Calculated properties

CHGNet 0.3.0 (machine-learned potential) gives KCr3O8 in C2/m (+2% uniaxial deformation along [001]) a strain energy E_s of 0.502 meV per atom and a uniaxial stress (tension positive) of 0.520 GPa.

PET-MAD-S 1.6+D3(BJ) (machine-learned potential) predicts that a sheet of In6TeSSe4 (+1.6% uniaxial strain in its plane, at right angles to a shortest lattice vector) has a strain energy E_s of 1.395 meV per atom and a uniaxial stress (tension positive) of 0.781 N/m.

LDA gives NbP in I41md (-1.6% biaxial strain in the (100) plane) a strain energy E_s of 8.232 meV per atom and an avg. in-plane stress (+ = tension) of -5.450 GPa.

rigid-ion Morse (force field) predicts that Sr7CaTi8O24 in Pm-3m (biaxial ε_∥ = +0.5%, (111) plane) has a strain energy E_s of 0.701 meV per atom and an avg. in-plane stress (+ = tension) of 1.853 GPa.

PBEsol gives TaAs2 in C2/m (+1.6% biaxial strain in the (010) plane) a strain energy E_s of 9.042 meV per atom and an avg. in-plane stress (+ = tension) of 5.077 GPa.

PET-OMat-S (machine-learned potential) gives Mn2ZrTiO6 in R3 (+1.5% uniaxial deformation along [1-100]) a strain energy E_s of 1.492 meV per atom and a uniaxial stress (tension positive) of 2.621 GPa.

PBE+D3(BJ) predicts that NbMo3S8 in Imm2 (-1% biaxial strain in the (001) plane) has a strain energy E_s of 1.980 meV per atom and an avg. in-plane stress (+ = tension) of -1.575 GPa.

PBEsol predicts that LaLuTa2O8 in C2 (biaxial ε_∥ = -1.2%, (100) plane) has a strain energy E_s of 3.487 meV per atom and an avg. in-plane stress (+ = tension) of -3.547 GPa.

PET-OMat-S+D3(BJ) (machine-learned potential) predicts that HfZr2TiO8 in P-42m (-0.75% biaxial strain in the (001) plane) has a strain energy E_s of 1.512 meV per atom and an avg. in-plane stress (+ = tension) of -3.082 GPa.

PET-MAD-S 1.6 (machine-learned potential) gives CaCuP in P63/mmc (biaxial ε_∥ = +1.5%, (0001) plane) a strain energy E_s of 5.090 meV per atom and an avg. in-plane stress (+ = tension) of 2.913 GPa.

revPBE+D3(BJ) predicts that 2H-aluminium phosphide (biaxial ε_∥ = +1%, (0001) plane) has a strain energy E_s of 2.377 meV per atom and an avg. in-plane stress (+ = tension) of 1.941 GPa.

PBE gives La2ScLuO6 in Pm (+1% uniaxial strain along [001], other dimensions held) a strain energy E_s of 0.660 meV per atom and a uniaxial stress (tension positive) of 1.733 GPa.